At the rev-vdW-DF2//r²SCAN+rVV10 level, the reaction O-[C3H9Si]* + HfCl4 → O-HfCl3* + [C3H9Si]Cl at a full inhibitor layer of (dimethylamino)trimethylsilane (bound by SiMe3(NMe2) → SiC3H9* + C2H6N*; 0.7 per nm²) on dried amorphous SiO2, with strained, exposed Si and 1.4 free OH per nm² (1.45 nm² cell) (remark: not checked against measurements; one patch of a glass that a learned potential made; the slab has a lower form) shows a saddle-point energy relative to the isolated reactants of 1.33 eV, a reaction barrier from the adsorbed state of 2.11 eV, a ΔE_rxn (separated reactants → adsorbed products) of 0.52 eV and a ΔE_rxn (separated reactants → separated products) of 0.06 eV. At the r²SCAN+rVV10 level, the reaction [C4H7O2]* + Hf(NMe2)4 → NMe2* + [C4H7O2]Hf(NMe2)3* (Hf(NMe2)4 = tetrakis(dimethylamido)hafnium) at a full inhibitor layer of butanoic acid (bound by nPrCOOH + OH* → C4H7O2* + H2O; 5.0 per nm²) on amorphous HfO₂ with 6.7 OH/nm² (lateral cell area: 1.19 nm²) (remark: not checked against measurements; from a constrained structure, not a true saddle; one patch of a glass that a learned potential made) shows a saddle-point energy relative to the isolated reactants of 2.39 eV and a reaction barrier from the adsorbed state of 3.09 eV.